DFT-PBE predicts that rhombohedral indium gallium phosphide InGaP2 (11-20) [R-3m] (5.7-Å-thick slab) has a mean nearest-neighbor separation of 2.559 Å, a film thickness (nucleus to nucleus) of 4.068 Å and a minimum interatomic distance of 2.480 Å.

DFT-PBE predicts that the (10-11) surface of alpha-quartz GeO2 [P3221] (10.5 Å film) has an EA of 6.62 eV.